DFT results

r²SCAN predicts that tetragonal CdHgS$_2$ in P-4m2 has a lowest optical phonon at the zone centre (negative if imaginary) of 31.01 cm⁻¹. HSEsol gives a sheet of BiSbSeTe2 (+1% biaxial strain in its plane) a theoretical smallest direct gap of 1.388 eV. revPBE gives trigonal MoN$_2$W in P3m1 a density of states within about 0.2 eV of the Fermi level of 0.685 states/eV per atom, a shear modulus (Hill average) of 66.88 GPa, a Young's modulus (Hill average) of 185.6 GPa, an elastic constant C11 of 328.6 GPa, an elastic constant C12 of 194.7 GPa and an elastic constant C13 of 235.6 GPa. PBE+U predicts that spinel titanium disulphide (at 2 GPa) has a theoretical band gap of 0.00 eV. In the lab, TiS2 (C6 (CdI2 type), P-3m1) at ambient pressure shows an optical gap of 0.7 eV (298 K, near-stoichiometric, slightly Ti-rich).